| Formula | Space group | Case | Theory | Remark | Result |
|---|---|---|---|---|---|
| trigonal Ag2Cu | P3m1 | Pt-for-Ag substitution (PtAg) (site 6 of 6), substituted fraction x = 1/24 | mTASK | - | density of states within about 0.4 eV of the Fermi energy 0.244 states/eV per atom |
| NiFe | - | slab cut parallel to the (110) plane, ~10 Å slab cut parallel to {110} of the cubic parent structure, with Co occupying the outermost Fe sites | r²SCAN | - | density of states within about 0.2 eV of the Fermi energy 0.735 states/eV per atom; spin polarisation of the electronic states near the Fermi level -67.14 %; largest atomic spin magnetic moment 3.037 μ_B |
| PuOF | P4/nmm | (100) surface, 5.9 Å film | HISS | doubtful: it includes the strain energy of another functional's geometry | E_surf 0.80 J/m² |
| tetragonal MgZr3Ru2 | P4/mmm | - | r²SCAN | - | density of states within about 0.4 eV of the Fermi energy 0.488 states/eV per atom |
| tetragonal Ca4InSb | P4/mmm | neutral In vacancy (VIn), 24-atom supercell, referenced to the pure elements | r²SCAN | - | formation energy E_f 2.97 eV |
| monoclinic Y5Ge4 | C2/m | - | N12 | - | theoretical band gap E_g 0.00 eV |
| trigonal ordered Mg0.5Hg0.25Zn0.25S (11-20) | P3m1 | thickness t = 8.0 Å | GGA-PBEsol | - | E_vac − E_CBM 4.03 eV |
| orthorhombic TeSO4 | Ima2 | - | GGA-PBEsol | - | conduction-band effective mass 0.58 m_e |